| Compound | System | Theory | Kinetic energy of the SiH along the normal (at 8.91 fs) [eV] | Kinetic energy of the SiH along the normal (at 18.6 fs) [eV] | Kinetic energy of the SiH along the normal (at 28.6 fs) [eV] | Kinetic energy of the SiH along the normal (at 40.76 fs) [eV] | Kinetic energy of the SiH along the normal (at 54.9 fs) [eV] | Kinetic energy of the SiH along the normal (at 70.25 fs) [eV] |
|---|---|---|---|---|---|---|---|---|
| Si(110), with one H on each top Si atom | recoil ejection of SiH from the surface, kick 50° from the outward normal at a random open azimuth to the group SiH as a whole, which has 3 Si-Si bonds to the surface and whose Si lies 1.22 Å below the highest atom, 1.25 nm² cell at 0 K, one trajectory after a recoil of 12.64 eV | r²SCAN molecular dynamics | 4.57 | 3.91 | 3.01 | 2.29 | 1.70 | 1.22 |